Calculated properties

When Ir at the Zr position in m-ZrO2 (charge 0, spin 1/2, about C1 symmetry, nucleus: Zr with 7 O at 2.06 to 2.32 Å, 3.36 Å from the atom with the most spin) is calculated with r²SCAN on HSE06 geometries (remark: hardly checked against measurements for such a metal; the isotropic part is numerically unsure by about 3 MHz; the isotropic part lacks core polarization; in a test radical the isotropic part was over 25% off the all-electron value), the isotropic hyperfine parameter a for zirconium-91 is -10.4 MHz. When Sc on Hf's site next to W on Hf's site in HfZrO4 in Pc (polar orthorhombic phase, Hf and Zr in alternate (001) planes, charge 0, spin 1/2, about C1 symmetry, nucleus: Zr with 7 O at 2.03 to 2.27 Å, 3.41 Å from the atom with the most spin) is calculated with DFT-HSE06 (remark: hardly checked against measurements for such a metal; the isotropic part is numerically unsure by about 3 MHz; the isotropic part lacks core polarization), the isotropic hyperfine parameter a for zirconium-91 is -7.65 MHz.